Calculated properties

formula  symmetry  system  theory  lowest optical phonon frequency at Γ (imaginary shown as negative) [cm⁻¹]
tetragonal In4P2AsSb  No. 115  +0.75% (001) biaxial strain  DFT-PBEsol  37.12